Calculated properties

We ran r2SCAN+rVV10 on Nb3AsTeI5 in Pm and found that its largest atomic moment is 0.39 μB and its magnetisation is 0.00 T.

We ran GGA-PBEsol on Y2MgTlPb2 in Immm and found that its logarithmic mean energy of the phonons that couple is 9.2 meV, its London penetration depth without defects is 63 nm, its coherence length without defects is 3564 nm and its product of λ and the phonons' mean square energy is 58 meV².

We ran r2SCAN+rVV10 on ordered Cs0.4Li0.6I in No. 12 and found that its volume is 37.9 Å³/atom.

We ran GGA-PBEsol on YPd2Be5 in P-6m2 and found that its magnetic moment is 0.00 μB/atom.

When lead iodide in No. 59 is calculated with r2SCAN, of the electrons alone, the birefringence is 0.374 and the refractive index is 2.430. Experiment gives PbI2 (P-3m1) a refractive index of 2.7.

We ran r²SCAN on B6Bi in No. 221 and found that its magnetic moment is 0.00 μB/atom.

When Ca2YbTl2H2 in No. 139 is calculated with phonons alone in PBEsol, at 300 K, the mean free path of electrons at 300 K is 9.8 nm.

When KHfF5 in Pnma is calculated with r²SCAN, the electronic permittivity is 2.05, the lowest optical vibration at Γ is 18 cm⁻¹ and the highest vibration at Γ, with the longitudinal shift is 608 cm⁻¹.

When ThPd3 in No. 221 is calculated with GGA-PBEsol, the phonon-limited resistivity at 300 K along the best direction is 22.64 μΩ cm, the ratio of the highest to the lowest resistivity by direction is 1.00, the phonon-limited resistivity at 77 K by Ziman's formula is 4.90 μΩ cm, the rise of the phonon-limited resistivity with temperature at 300 K is 0.34 % per K, the Drude lifetime of the electrons at 300 K is 63.6 fs and the plasma energy in PBEsol is 1.84 eV.

When samarium oxychloride in No. 166 is calculated with r2SCAN+rVV10, the density is 5.47 g/cm³ and the energy above competing phases is 64 meV/atom.

We ran r2SCAN+rVV10 on Cs2CuScI6 in Fm-3m and found that its volume is 37.9 Å³/atom.

When Li3AuTe2 in No. 167 is calculated with r2SCAN+rVV10, the magnetic moment is 0.00 μB/atom.

When Ra4PtSe3 in No. 123 is calculated with r²SCAN, the electronic permittivity is 5.83.

We ran r²SCAN on Sr8Ni2GeSi in P-6m2 and found that its formation energy is -0.26 eV/atom.

When YCo4P3 in P4/mmm is calculated with r²SCAN, the formation energy is -0.77 eV/atom.

We ran r2SCAN+rVV10 on RbAuI2 in No. 12 and found that its volume is 39.5 Å³/atom.